First-principles data

Q: What does derived from displacements and Berry phases for the dielectric response (r2SCAN+U) give for CaLaFeMoO6 in P21?
A: The average polar-mode frequency ⟨ω⟩ is 204 cm⁻¹.

Task: estimate the derived from displacements and Berry phases for the dielectric response (r2SCAN+U) result for NaCa3MgFeSi4O14 in P1.
Answer: average polar-mode frequency ⟨ω⟩ 110 cm⁻¹

Q: What does derived from displacements and Berry phases for the dielectric response (r2SCAN+U) give for the lanthanum iron oxide La3FeO6 in #36?
A: The average polar-mode frequency ⟨ω⟩ is 198 cm⁻¹.

Q: What does derived from displacements and Berry phases for the dielectric response (r2SCAN+U) give for KCaV2F9 in C2221?
A: The average polar-mode frequency ⟨ω⟩ is 108 cm⁻¹.

Task: estimate the derived from displacements and Berry phases for the dielectric response (r2SCAN+U) result for Sr2NiWO6 in I4/m.
Answer: average polar-mode frequency ⟨ω⟩ 191 cm⁻¹

Task: estimate the derived from displacements and Berry phases for the dielectric response (r2SCAN) result for Zn3Mn9O16 in P-4m2.
Answer: average polar-mode frequency ⟨ω⟩ 298 cm⁻¹

Q: What does derived from displacements and Berry phases for the dielectric response (r2SCAN+U) give for the strontium iron oxide Sr3Fe2O5 in #71?
A: The average polar-mode frequency ⟨ω⟩ is 216 cm⁻¹.

Task: estimate the derived from displacements and Berry phases for the dielectric response (r2SCAN+U) result for Ni3Mo2O8(TeO3) in C2/m.
Answer: average polar-mode frequency ⟨ω⟩ 247 cm⁻¹